[r2SCAN meta-GGA] amorphous InGaZnO4 of low density (4.75 g/cm³), Ga atom (neighbours O at 1.82, 1.82 and 1.91 Å; H at 1.58 Å; nearest metal Zn at 2.96 Å; 1.58 Å from the defect) at an O vacancy holding one H (charge +1; as H on metal; the missing O was bonded to 1 In, 2 Ga and 1 Zn; nearest metals Ga at 1.9 Å, Ga at 2.2 Å, In at 2.3 Å, Zn at 2.5 Å and Ga at 3.0 Å) (remark: such values missed their lab check; a learned potential made the glass): ⁷¹Ga QCC (C_Q) = 17.2 MHz, electric field gradient asymmetry parameter = 0.58